Computed values

(111)-oriented CoSi₂ with a bare surface ending in the atomic planes Si, Co, Si, surface Co atom (bonded to 7 Si, and to Si of the adsorbate; 0.5 Å below the adsorbate-free surface's top heavy atom) beside reacted SiH3Cl (split into SiH3 (on Co and Si) and Cl (on Co and Si)), surface concentration Γ = 0.91 nm⁻² by PBEsol ΔSCF on r²SCAN+rVV10 geometries (remark: its lab check passed, but had no case like this; other products may be lower) -> Co 2p3/2 core-level shift with respect to the substrate line 0.27 eV
clean Co(0001) surface, surface Co atom (bonded to 9 Co, and to S of the adsorbate; 0.1 Å above the adsorbate-free surface's top heavy atom; one of 2 alike) beside reacted BuSH (split into C4H9S (on Co) and H (on Co)), surface concentration Γ = 1.19 nm⁻² by r²SCAN ΔSCF on r²SCAN+rVV10 geometries (remark: its lab check passed, but had no case like this; other products may be lower; about the mean of a spin-split line) -> Co 2p3/2 core-level shift with respect to the substrate line -0.13 eV, ΔBE_initial(Co 2p3/2) vs. substrate peak -0.17 eV, final-state contribution to the Co 2p3/2 core-level shift relative to the substrate peak 0.04 eV